DFT results

According to HISS, Ga<sub>2</sub>In<sub>2</sub>BAs<sub>5</sub> [I-4m2] (ε = +4.5% along [110], all other strain components zero) has a calculated smallest direct gap of 0.657 eV, an energy relative to the unstrained cell of 16.82 meV/atom and a uniaxial stress, positive in tension of 5.315 GPa.
According to HSE06+D3(BJ), AsSI (arsenic sulfoiodide) [C2/m] has a calculated smallest direct gap of 2.061 eV and a hole mass (harmonic mean over directions) of 0.463 m_e.
According to BLYP, Al<sub>3</sub>NPAs [Imm2] (10 GPa) has a calculated smallest direct gap of 0.755 eV.
According to HISS, PNO2F6 [Cmmm] (at 2 GPa) has a calculated smallest direct gap of 6.705 eV.